Task: estimate the DFT-PBEsol result for CePd2Al3In5 in Cm (remark: doubtful).
Answer: density of electronic states g(E) within roughly 0.4 eV on either side of the Fermi level 0.894 states/eV per atom

Task: estimate the DFT-r2SCAN result for Ta substituting for Zr in Zr3Zn3N in Fd-3m (1 in 12).
Answer: density of electronic states g(E) within roughly 0.4 eV on either side of the Fermi level 0.593 states/eV per atom

Task: estimate the DFT-r2SCAN result for a neutral titanium vacancy defect (VTi) in tetragonal TiPt₂Al intermetallic in No. 123 (32-atom cell).
Answer: density of electronic states g(E) within roughly 0.4 eV on either side of the Fermi level 0.664 states/eV per atom

Task: estimate the vdW-DF result for Cl substituting for F (4-fold site) in Rb2NaNbOF5 in I4mm (1 in 20) (remark: doubtful: the average over energy may be far from the value at the Fermi level itself, and can even change the other way).
Answer: density of electronic states g(E) within roughly 0.4 eV on either side of the Fermi level 0.283 states/eV per atom

Q: What does rVV10 give for orthorhombic tin monosulfide in No. 38?
A: The density of electronic states g(E) within roughly 0.4 eV on either side of the Fermi level is 0.062 states/eV per atom.

Q: What does DFT-PBEsol give for a bromine-on-sulfur substitution (Br_S) (site 3 of 4) in monoclinic zirconium vanadium sulfide (ZrVS₄) in No. 7 (1 in 16)?
A: The density of electronic states g(E) within roughly 0.4 eV on either side of the Fermi level is 0.300 states/eV per atom, the spin polarization ratio near the Fermi energy is 80.40 %, the net spin magnetic moment per cell is 5 Bohr magnetons and the maximum spin magnetic moment on a single atom is 1.299 Bohr magnetons.

Q: What does DFT-HSE06 give for substitutional lanthanum (LaW) (12-fold site) in A15 tungsten (6.25% La)?
A: The density of electronic states g(E) within roughly 0.4 eV on either side of the Fermi level is 0.542 states/eV per atom.

Q: What does HSEsol give for a magnesium-on-indium substitution (MgIn) in trigonal CoPdAu₂In intermetallic in No. 156 (1 in 6)?
A: The density of electronic states g(E) within roughly 0.4 eV on either side of the Fermi level is 0.360 states/eV per atom, the net spin magnetic moment per cell is 0.011 Bohr magnetons and the maximum spin magnetic moment on a single atom is 2.171 Bohr magnetons.